{"compound": "a-InGaZnO4 (low density, 5.53 g/cc)", "system": "Ga atom (bonded to 4 O; 3.88 Å from the defect) at an O vacancy holding two H (charge 0; as two H on metals; the missing O was bonded to 2 In and 2 Zn; nearest metals In at 2.0 Å, Zn at 2.2 Å, In at 2.3 Å, Zn at 2.5 Å and Zn at 3.5 Å)", "method": "r2SCAN", "remark": "such values missed their lab check; a learned potential made the glass; the sign means little, as η is near 1", "NQCC C_Q for Ga-71 [MHz]": -14.4, "electric field gradient asymmetry parameter": 0.91}